Computed values

Crystal & Symmetry & System & Theory & Result \\
\hline
eta-Ti$_{3}$Cu$_{3}$O & - & - & LDA & electronic density of states near the Fermi level (within about 0.4 eV) 0.906 states/eV per atom \\
palladium & Cmcm & - & AM05 & electronic density of states near the Fermi level (within about 0.4 eV) 1.864 states/eV per atom \\
ZrTaIr$_{2}$(110) slab & P4/mmm & film 6.3 angstroms in thickness & HLE17 & electronic density of states near the Fermi level (within about 0.2 eV) 1.053 states/eV per atom \\
LiNbO3-type magnesium titanate & R3c & Ru-for-Ti substitution (Ru$_\text{Ti}$), substituted fraction x = 1/8 & PBEsol+DMFT & largest screened d-shell local moment in the paramagnetic phase 1.726 μB; max. d-shell μ$_{inst}$ 2.073 μB \\
silicon monoselenide & Cmc2$_{1}$ & nanosheet, 3 ML & LDA & EA 4.1 eV \\
MgLa2Al7 & P-4m2 & - & r²SCAN+SOC & electronic density of states near the Fermi level (within about 0.4 eV) 0.439 states/eV per atom \\
Sr$_{2}$MgAg & P4/mmm & - & GGA-PBEsol & formation enthalpy -0.1 eV per atom \\
Sc$_{3}$RhCu$_{2}$(10-10) slab & P-3m1 & film 11.8 angstroms in thickness & GGA-PBEsol & specific surface energy 1.7 J m-2 \\